Computed values

Calculations on O2 on the Mo(110) surface with 3/4 monolayer of preadsorbed oxygen with PET-MAD (a learned potential) yield an energy barrier for O2 dissociation of 0.00 eV and a ΔE for dissociative adsorption of O2 of -8.38 eV.
Calculations on a Σ17(410) iridium grain boundary with chlorine segregated to interstitial site 1 with LDA (SIESTA, on a learned potential's structure, single-ζ) yield a grain boundary specific resistivity of 0.6757 fΩ m².
Calculations on O_ads on Sc(0001) covered with one monolayer of Hf (strain = +7%) with PET-MAD (a learned potential) yield an O adsorption energy at 1/4 ML coverage of -7.53 eV, an oxygen adsorption energy for the coverage step from 1/4 to 1/2 ML of -7.09 eV, a ΔE_ads(O, 1/2 → 1 ML) of -6.34 eV and a surface-normal vibrational wavenumber of O at 1/4 ML of 418 cm^-1.
With r²SCAN (CP2K, on a learned potential's structure), we obtain for a Σ5(210) molybdenum grain boundary with sulfur occupying interstitial position 1 a grain boundary specific resistivity of 1.235 fΩ m².
Calculations on the tungsten (110) surface with adsorbed O from an O2 exposure of 30 × 10⁻⁶ Torr·s at 400 K with the mean of r²SCAN and BEEF-vdW yield a differential E_ads(O) at final coverage of -3.76 eV and an average adsorption energy per O atom of -3.95 eV.
With r²SCAN (CP2K, on a learned potential's structure), we obtain for a Σ5(210) grain boundary in rhodium with boron occupying interstice 1 and phosphorus replacing the host atom at the spacious site a grain boundary specific resistivity of 0.7409 fΩ m².
With CCSD(T) (Psi4, jul-cc-pV(D+d)Z), we obtain for the pathway for GaH insertion into the H3Sn-OH bond an insertion barrier height of -23.38 kJ mol⁻¹ and a ΔE_r of -146.06 kJ mol⁻¹.
Calculations on atomic oxygen on the W monolayer supported on Ru/Mo(110) with PET-MAD (a learned potential) yield an O adsorption energy at 1/4 ML coverage of -5.69 eV, an oxygen adsorption energy for the coverage step from 1/4 to 1/2 ML of -5.02 eV, a ΔE_ads(O, 1/2 → 1 ML) of -4.61 eV and a surface-normal vibrational wavenumber of O at 1/4 ML of 490 cm^-1.